Calculated properties

CoInF<sub>6</sub> [P-1] by r²SCAN+U → stiffness coefficient c<sub>45</sub> -2.2 GPa, stiffness coefficient c<sub>46</sub> 6.3 GPa, stiffness coefficient c<sub>56</sub> -24.6 GPa